First-principles data

TiGa (Pm-3m) by rev-vdW-DF2 → electronic density of states near the Fermi level (within about 0.2 eV) 1.369 states/eV per atom, mean Fermi velocity ⟨vF⟩ 2.590 10⁵ m/s
D022 TiAl3 by GGA-PBEsol → electronic density of states near the Fermi level (within about 0.2 eV) 0.431 states/eV per atom, mean Fermi velocity ⟨vF⟩ 4.635 10⁵ m/s, Voigt–Reuss–Hill shear modulus 92.11 GPa, polycrystalline Young's modulus (Hill) 216.7 GPa, elastic modulus C11 201.8 GPa, elastic modulus C12 90.01 GPa [expt.: shear modulus = 93 GPa (tI8, polycrystal, average of single-crystal constants), Young's modulus = 217 GPa, C11 = 217.7 GPa (tetragonal, single crystal), C12 = 57.7 GPa (tetragonal, single crystal)]